hexagonal AgAl2CuO4 (P-6m2, no. 187); DFT (r2SCAN); lattice parameter along the a axis 2.863 angstrom; c-axis lattice parameter 11.78 angstrom; ρ_calc 5.747 g cm⁻³; ⟨dNN⟩ 1.918 angstrom
orthorhombic C26H18N4Ni (Cmc21, no. 36), at 2 GPa; r2SCAN+rVV10; distance from N to its farthest first-shell neighbor 1.395 angstrom; volume change -9.049 %